Simulation summary

r²SCANh run on Al2PAs (P3m1), +2.4% biaxial strain parallel to (0001) finished: calculated band gap = 2.49 eV
GGA-PBEsol run on GaAl2BP4 (Pm) finished: calculated band gap = 0.80 eV